Computed values

vdW-DF run on Mo1 Nb1 Se2 Te2 (No. 156) (remark: doubtful) finished: volume = 27.1 Å³ per atom
DFT (LDA) run on Br2 Cl4 Cs1 In1 Zn1 (No. 5) (remark: doubtful) finished: hole mass (harmonic mean over directions) = 2.620 m_e
DFT-PBEsol run on Si1 Sr1 Zn1 (No. 109) finished: volume = 22.9 Å³ per atom
DFT-r2SCAN run on Mg2 P2 Sr1 (No. 139) finished: mean electron mass = 0.30 electron masses
DFT-r2SCAN run on Cu1 F6 Pt1 (No. 148), uniaxial [0001] strain of +2%, laterally clamped finished: net moment = 0.12 μB per atom
r2SCAN+D3(BJ) run on Ga2 In2 S3 Se1 (No. 156), at a pressure of 4.5 GPa (remark: without LO-TO splitting) finished: top optical phonon = 355 cm⁻¹
SevenNet-0 (machine-learned potential) run on Ni1 Pd1 Sn1 Zr1 (No. 216) finished: energy of formation = -0.59 eV per atom
MS-B86bl run on O4 Sn1 Ti1 (No. 109) finished: volume = 11.6 Å³ per atom
r2SCAN0 run on Al1 Bi1 Cd2 O6 (No. 146), same cell size and shape as Mg₂AlBiO₆ finished: computed smallest direct gap = 3.733 eV
MACE-MPA-0 (machine-learned potential) run on TaRhCo4 (F-43m) finished: energy of formation = -0.18 eV per atom
r2SCAN+rVV10 run on Cd1 Co1 S2 (No. 115) (remark: not the ground state) finished: hole mass (harmonic mean over directions) = 1.019 m_e, largest spin moment on one atom = 2.548 μB
SevenNet-0 (machine-learned potential) run on ordered TiS₁.₅Te₀.₅ (No. 156) (remark: doubtful: it includes the strain energy of another functional's geometry) finished: energy of formation = -1.17 eV per atom